Pb3SnTe2Se2 in C2/m / SevenNet-0 (machine-learned potential) / volume per atom 32.1 Å³ per atom
Zr4PdAu in No. 123 / r2SCAN+SOC / volume per atom 20.5 Å³ per atom
La12PdAuIn4 in P-62m / DFT-HSE06 / volume per atom 32.4 Å³ per atom
MgYCo2Cu2 in Imm2 / DFT-PBEsol / volume per atom 14.3 Å³ per atom
Cs2MnBr6 in Fm-3m / PET-OMat-S (machine-learned potential) / volume per atom 37.0 Å³ per atom
In6AlGa3P4As6 in No. 6 / DFT-PBEsol / volume per atom 24.9 Å³ per atom
PtPb2 in No. 140 / SevenNet-l3i5 (machine-learned potential) / volume per atom 24.5 Å³ per atom
HfV5 in No. 10 / SOGGA / volume per atom 14.3 Å³ per atom
K2In2AsP in P-1 / DFT-PBEsol (remark: doubtful: it relaxed to a cell whose proportions differ from the given one's by over 8%) / volume per atom 29.4 Å³ per atom
HfAgCu4 in No. 216 / DFT-r2SCAN / volume per atom 13.7 Å³ per atom
Fe5CoPd2Pt2 in No. 25 / EAM (force field) / volume per atom 12.7 Å³ per atom
SnPtSSe3 in No. 8 / vdW-DF2 / volume per atom 26.7 Å³ per atom